- Cs₂AlGaC₄O₁₂ in P1̄, ε = +2% along [100], all other strain components zero: mBJ computed lowest direct bandgap 6.308 eV
- K₂TaNbO₆ in Imm2: DD-r2SCANH computed lowest direct bandgap 4.038 eV
- C₆H₈B₂Te₄ in P1̄: rVV10 computed lowest direct bandgap 1.293 eV
- Cs2HgPo2 in C2/m: mTASK computed lowest direct bandgap 2.462 eV
- MgLu₂SiO₆ in R3̄: r2SCAN meta-GGA computed lowest direct bandgap 6.010 eV
- GaNbO₄ in Pnc2: DD-r2SCANH computed lowest direct bandgap 5.244 eV
- TiNBr in R3̄m, +1.5% (0001) biaxial strain: HSE06+D3(BJ) computed lowest direct bandgap 2.364 eV
- K₃Na₂AuO₂Te in P4̄m2, +2% (001) biaxial strain: RS-DDH+SOC computed lowest direct bandgap 3.770 eV
- C₃H₃N₇S₃ in P1̄, pressure: 1.5 GPa: HISS computed lowest direct bandgap 1.851 eV
- W₃Se₃S₂Te in Cm, +6.75% shear deformation between [100] and [010]: r2SCAN+rVV10 computed lowest direct bandgap 1.396 eV
- C₁₀H₁₀Cl₂CdN₆O₂ in P1̄, +2.4% (001) biaxial strain: r2SCANh computed lowest direct bandgap 3.819 eV
- C₂H₅N₃S₃ in Cc: r2SCAN+rVV10 computed lowest direct bandgap 1.953 eV